First-principles data

Compound	Space group	Theory	Shear modulus [GPa]	Young's modulus [GPa]
Al₃Rh₄Zn	Pmmm	DFT (r2SCAN)	114	290